| Compound | Space group | System | Method | Remark | Formation energy [eV] |
|---|---|---|---|---|---|
| scandium palladium phosphide ScPdP | No. 62 | neutral palladium on the scandium site, 24 atoms per supercell, pure elements as reference | r²SCAN | - | 3.42 |
| TaWS<sub>2</sub>Se<sub>2</sub> | No. 156 | neutral vacancy on the selenium sublattice (next to 3 Ta), 24 atoms per supercell, pure elements as reference | r2SCAN+D3(BJ) | - | 2.39 |
| Pt<sub>2</sub>NiCu<sub>5</sub> intermetallic | No. 47 | neutral vacancy on the copper sublattice (site 3 of 4), 32 atoms per supercell, pure elements as reference | GGA-PBEsol | - | 1.48 |
| KAcCl4 | P4/mmm | neutral H interstitial, 24-atom cell, from the pure elements | r2SCAN+D3(BJ) | - | 2.13 |
| CaH<sub>2</sub>ZnSiO<sub>5</sub> | No. 9 | neutral vacancy on the silicon sublattice, 40 atoms per supercell, pure elements as reference | GGA-PBEsol | - | 12.60 |
| Sn<sub>2</sub>GeSi | No. 164 | neutral vacancy on the germanium sublattice, 32 atoms per supercell, pure elements as reference | r²SCAN | - | 0.26 |
| Ga<sub>2</sub>Al<sub>5</sub>BAs<sub>8</sub> | No. 42 | neutral vacancy on the arsenic sublattice (site 2 of 4), 32 atoms per supercell, pure elements as reference | SevenNet-l3i5 (machine-learned potential) | - | 3.16 |
| barium scandium tantalum oxide Ba<sub>2</sub>ScTaO<sub>6</sub> | No. 38 | neutral scandium on the barium site, 30 atoms per supercell, pure elements as reference | r²SCAN | - | 0.94 |
| MgPb<sub>3</sub>Se<sub>2</sub>Te<sub>2</sub> | No. 160 | neutral vacancy on the lead sublattice (site 2 of 3), 32 atoms per supercell, pure elements as reference | HSE | doubtful: it includes the strain energy of another functional's geometry | 2.35 |
| beryllium cadmium mercury sulfide BeCdHgS<sub>3</sub> | No. 156 | neutral vacancy on the sulfur sublattice (next to 3 Cd and 1 Hg), 24 atoms per supercell, pure elements as reference | HSE | doubtful: it includes the strain energy of another functional's geometry | 1.79 |
| Zr5NbCN5 | P4/mmm | neutral Nb-on-Zr antisite (next to 1 C and 5 N), 48-atom cell, from the pure elements | r²SCAN | - | 1.54 |
| barium calcium tantalum oxide BaCaTa<sub>2</sub>O<sub>6</sub> | No. 123 | neutral fluorine interstitial defect, 30 atoms per supercell, pure elements as reference | SevenNet-l3i5 (machine-learned potential) | - | -2.50 |
| barium lanthanum zirconium oxide Ba<sub>2</sub>LaZrO<sub>6</sub> | No. 12 | neutral vacancy on the barium sublattice, 30 atoms per supercell, pure elements as reference | BEEF-vdW | doubtful: it includes the strain energy of another functional's geometry | 7.08 |
| FePtPdNi5 | Pmmm | neutral Ni vacancy (next to 2 Fe, 8 Ni and 2 Pt), 32-atom cell, from the pure elements | PET-OMat-S (machine-learned potential) | - | 1.66 |
| RhPO<sub>5</sub> | No. 15 | neutral vacancy on the oxygen sublattice (site 1 of 3), 28 atoms per supercell, pure elements as reference | HSE | doubtful: it includes the strain energy of another functional's geometry | -0.26 |
| EuGe2-type BaSi<sub>2</sub> | - | neutral nickel interstitial defect, Si-rich limit, 54-atom supercell | PET-OMat-S (machine-learned potential) | - | 0.91 |
| Ta2W5Mo | Pbam | neutral W vacancy (site 1 of 3), 32-atom cell, from the pure elements | r²SCAN | - | 4.03 |
| niobium molybdenum nitride Nb<sub>3</sub>MoN<sub>4</sub> | No. 187 | neutral vacancy on the nitrogen sublattice (next to 3 Mo and 3 Nb), 32 atoms per supercell, pure elements as reference | r²SCAN | - | 1.34 |
| Hf<sub>2</sub>ZrS<sub>4</sub>Se<sub>2</sub> | No. 164 | neutral vacancy on the selenium sublattice, 36 atoms per supercell, pure elements as reference | OFR2 | doubtful: it includes the strain energy of another functional's geometry | 3.28 |
| ScSb<sub>3</sub>Se<sub>6</sub> | No. 1 | neutral vacancy on the selenium sublattice (site 2 of 6), 30 atoms per supercell, pure elements as reference | rVV10 | - | 1.77 |
| YRh<sub>2</sub>Sn intermetallic | No. 123 | neutral yttrium on the tin site, 32 atoms per supercell, pure elements as reference | r²SCAN | - | -0.43 |
| CaAg<sub>2</sub>TeSe<sub>4</sub> | No. 74 | neutral vacancy on the silver sublattice (site 2 of 2), 32 atoms per supercell, pure elements as reference | SevenNet-l3i5 (machine-learned potential) | - | 0.17 |
| IrCu<sub>7</sub> intermetallic | No. 225 | neutral carbon interstitial defect, Cu-rich limit, 32-atom supercell | r2SCAN+SOC | doubtful: it includes the strain energy of another functional's geometry | 1.55 |
| nickel aluminum oxide Ni<sub>2</sub>AlO<sub>4</sub> | No. 141 | neutral boron interstitial defect, 28 atoms per supercell, pure elements as reference | GGA-PBEsol | - | -1.07 |